Simulation summary

We ran r²SCAN on an ordered alloy with Mn substituting for 1 of 8 Ga atoms in gallium(III) arsenide (GaAs) (space group F-43m) (cell formula Ga<sub>7</sub>MnAs<sub>8</sub>, SG F-43m, charge 0, tensile axis [111], other σ<sub>ij</sub> = 0) and found that its d(Ga–As) of the most stretched bond at tensile strain ε = 12.5% is 2.721 Å, its d(Ga–As) of the most stretched bond at tensile strain ε = 15% is 2.815 Å, its d(Ga–As) of the most stretched bond at tensile strain ε = 16.6% is 2.895 Å, its d(Ga–As) of the most stretched bond at tensile strain ε = 17.5% is 2.940 Å, its d(Ga–As) of the most stretched bond at tensile strain ε = 18.8% is 3.017 Å and its d(Ga–As) of the most stretched bond at tensile strain ε = 20% is 3.508 Å.